Simulation summary

bare anatase TiO2(101), surface Ti atom (bonded to 5 O, and to N of the adsorbate; 0.8 Å below the adsorbate-free surface's top heavy atom) beside intact adsorbed N2O, coverage 0.86 per nm²
functional: PBEsol ΔSCF on r2SCAN+rVV10 geometries
remark: its calibration, in a metal, may not carry over; less sure for a transition metal in a compound
E$_B$(Ti 2p3/2) (adsorbate-free surface E$_{vac}$ = 0, calibrated to one experimental line): 462.97 eV

zinc-blende CdTe (F-43m), Na on Cd's site, charge -1, atom: Te with 3 Cd at 2.79 Å and 1 Na at 2.95 Å, 2.9 Å from the defect
functional: PBEsol ΔSCF on r2SCAN geometries
remark: such values missed their lab check, which had only other elements
Te 3d core-level binding energy shift from the defect-free crystal: -0.61 eV